Computed values

crystal & symmetry & case & functional & average distance from each atom to its closest neighbor [Å] & height difference between the highest and lowest nuclei in the film [Å] & closest atom–atom distance [Å] \\
\hline
TaNbAs4 & Cm & (010) surface, 6.7 Å film & r2SCAN meta-GGA & 2.545 & 5.311 & 2.462 \\
NiCu(11-20) slab & #187 & 7.4 Å thick & DFT (PBEsol) & 2.384 & 6.121 & 2.330 \\